Simulation summary

When a neutral Ir-site vacancy (v(Ir)) (site 1 of 2) in tetragonal Ir3V (I4/mmm) (cell size N_atoms = 32) is calculated with r²SCAN, the density of electronic states g(E) within roughly 0.4 eV on either side of the Fermi level is 0.800 states/eV per atom. When monoclinic C2TaTi (P2/m) is calculated with AM05, the density of electronic states g(E) within roughly 0.4 eV on either side of the Fermi level is 0.293 states/eV per atom. We ran LDA on an In atom occupying a Ta lattice site (In(Ta)) in hexagonal S2Se2TaW (P-6m2) (on 1 of 4 sublattice sites) and found that its density of electronic states g(E) within roughly 0.4 eV on either side of the Fermi level is 0.286 states/eV per atom. We ran PBE+D3 on In2NP (R3m) (remark: doubtful) and found that its density of electronic states g(E) within roughly 0.4 eV on either side of the Fermi level is 0.099 states/eV per atom. When Hf2ZrBC2 (P3m1) is calculated with LDA, the density of electronic states g(E) within roughly 0.4 eV on either side of the Fermi level is 0.255 states/eV per atom. When In substituting for Sn in SnSiGe2 (R3m) (1 in 7) is calculated with rev-vdW-DF2, the density of electronic states g(E) within roughly 0.4 eV on either side of the Fermi level is 0.135 states/eV per atom. We ran PBE on an Ag atom occupying a Pt lattice site (Ag(Pt)) in pyrite-type Bi2Pt (Pa-3) (Ag doping level: 25%) and found that its density of electronic states g(E) within roughly 0.4 eV on either side of the Fermi level is 0.471 states/eV per atom. When Al3Ag (Pm-3m) is calculated with TPSS (remark: doubtful), the density of electronic states g(E) within roughly 0.4 eV on either side of the Fermi level is 0.396 states/eV per atom. When CuS2 (Pa-3) is calculated with PBEsol, the density of electronic states g(E) within roughly 0.4 eV on either side of the Fermi level is 0.507 states/eV per atom. When a vanadium atom occupying a Cr lattice site (site 2 of 3) in trigonal Cr5Te8 (P-3m1) (V doping level: 10%) is calculated with PBE, the density of electronic states g(E) within roughly 0.4 eV on either side of the Fermi level is 0.439 states/eV per atom, the spin polarization around the Fermi energy is 60.19 %, the total spin magnetic moment of the cell is 27.22 μ_B and the highest spin moment of any atom is 3.050 μ_B. We ran r²SCAN on a neutral Zr-site vacancy (V(Zr)) in gamma-HZr (P42/mmc) (cell size N_atoms = 32) and found that its density of electronic states g(E) within roughly 0.4 eV on either side of the Fermi level is 0.512 states/eV per atom. We ran LDA on a neutral Si antisite on the Ni site (Si(Ni)) in fluorite-type NiSi2 (cell size N_atoms = 24) and found that its density of electronic states g(E) within roughly 0.4 eV on either side of the Fermi level is 0.294 states/eV per atom.